Pd2AuBi (Fm-3m), (110) surface by RPBE -> work function Φ 4.4 eV
Ca2 Ir1 O4 (P6̄2m), (101̄0) facet by r²SCAN -> work function Φ 4.2 eV
Lu5 N1 Si3 (P6₃/mcm), (112̄2) facet by r²SCAN -> work function Φ 3.5 eV
Cu4 Ge4 Sc3 (Immm), (015) facet by r²SCAN -> work function Φ 4.4 eV
As2 Cu4 Sr1 (R3̄m), (101̄7) facet by PBEsol -> work function Φ 4.2 eV
MnP-type molybdenum monoarsenide, (210) facet by r²SCAN -> work function Φ 4.5 eV
La1 Te4 Y2 (Cmcm), (023) facet by r2SCAN+rVV10 -> work function Φ 3.9 eV
Al5 Ge1 (Cmmm), (010) facet by PBEsol -> work function Φ 4.3 eV